Computed values

compound & case & method & remark & defect transition level (+1/0) above E$_{V}$ of In$_{0.5}$Ga$_{0.5}$As [eV] \\
\hline
In vacancy close to the In$_{0.5}$Ga$_{0.5}$As(110)/Al$_{2}$O$_{3}$ interface & in In$_{0.5}$Ga$_{0.5}$As, 2.6 Å off interface 2, lower face (110) of In$_{0.5}$Ga$_{0.5}$As against Al$_{2}$O$_{3}$, bonded to 4 As & r²SCAN & one site in one model; one charge is only metastable; the defect moves or rebonds away from this site; includes a wider rearrangement of the stack; the same calculation in HSE06 missed its lab check & 0.45 \\